DFT results

Formula	Space group	Case	Theory	Result
K2Au2GeSe4	Fddd	-	MACE-MPA-0+D3(BJ) (machine-learned potential)	volume 28 Å³/atom
GaInS3	R32	-	PET-MAD-S 1.6 (machine-learned potential)	bulk modulus 88 GPa
ZrHf5CN5	P1	substitutional O impurity at the C site (O_C), 1 in 4	r²SCAN	density of states within about 0.4 eV of the Fermi level 0.281 states/eV per atom
pyrite-type zinc diselenide(110) surface	Pa-3	6.7 Å film	HSE06	electron affinity 4.0 eV